DFT results

Formula  Symmetry  Case  Functional  Work function [eV]
monoclinic Y₄CI₅  C2/m, #12  (201̄) surface  r2SCAN+rVV10  3.78